{"formula": "ordered Ge0.25Si0.75", "sg": "C2/m", "xc": "LDA", "smallest separation between two non-hydrogen atoms [Å]": 2.336}
{"formula": "Sn2Ge3", "sg": "C2/m", "xc": "PBE", "smallest separation between two non-hydrogen atoms [Å]": 2.501}